Computed values

compound; space group; system; theory; remark; result
Mn₂IrPd; C2/m; +2% isotropic strain within the (001) plane; DFT-PBEsol; -; "longest distance from Ir to its first shell of neighbours 2.816 Å; strain normal to the (001) plane -1.532 %"
ordered IrPtGe₀.₅Si₁.₅; Pm; -1% isotropic strain within the (001) plane; DFT-r2SCAN; -; "longest distance from Ir to its first shell of neighbours 3.092 Å; strain normal to the (001) plane 0.883 %"
IrCo₅; Amm2; pressure: 1.5 GPa; DFT-PBE; -; "longest distance from Ir to its first shell of neighbours 2.586 Å; change in volume -0.688 %"
IrAgCuIn; Pmmm; -1.5% isotropic strain within the (001) plane; DFT-r2SCAN; -; "longest distance from Ir to its first shell of neighbours 2.870 Å; strain normal to the (001) plane 1.670 %"
Ru2IrNi; Pmm2; -; DFT-PBEsol; -; longest distance from Ir to its first shell of neighbours 2.703 Å
Ir₂PtNiSi₄; Pm; -3% isotropic strain within the (100) plane; DFT-r2SCAN; -; "longest distance from Ir to its first shell of neighbours 2.853 Å; strain normal to the (100) plane 2.383 %"
FeIrP; Amm2; -1% isotropic strain within the (001) plane; DFT-PBE; -; "longest distance from Ir to its first shell of neighbours 3.103 Å; strain normal to the (001) plane 1.277 %"
MnP-type iridium monosilicide; -; -; DFT-PBE; -; longest distance from Ir to its first shell of neighbours 2.565 Å
IrMoO₅; Amm2; -; DFT-r2SCAN; -; longest distance from Ir to its first shell of neighbours 2.055 Å
ordered Na₀.₅Li₀.₅IrO₂; P2/m; -2.4% isotropic strain within the (010) plane; DFT-PBE; -; "longest distance from Ir to its first shell of neighbours 2.103 Å; strain normal to the (010) plane 1.339 %"
HfRu2IrO8; Pmmm; +4.5% biaxial strain in the (100) plane; DFT-PBE; -; "longest distance from Ir to its first shell of neighbours 2.047 Å; strain normal to the (100) plane -2.765 %"
TiIrSi₂; P2₁/m; +2% isotropic strain within the (001) plane; DFT-r2SCAN; -; "longest distance from Ir to its first shell of neighbours 2.623 Å; strain normal to the (001) plane -2.121 %"
Ti3IrSi4; Pm; -0.5% biaxial strain in the (001) plane; DFT-r2SCAN; -; "longest distance from Ir to its first shell of neighbours 2.648 Å; strain normal to the (001) plane 0.620 %"
IrPtGe₂; Pmn2₁; -; DFT-r2SCAN; -; longest distance from Ir to its first shell of neighbours 3.116 Å
WRuIr₂O₈; Cmmm; -0.5% isotropic strain within the (010) plane; DFT-PBE; -; "longest distance from Ir to its first shell of neighbours 2.018 Å; strain normal to the (010) plane 0.237 %"
HfIr3Rh3As4; Amm2; +2% biaxial strain in the (100) plane, other dimensions held; DFT-PBE; doubtful; longest distance from Ir to its first shell of neighbours 2.985 Å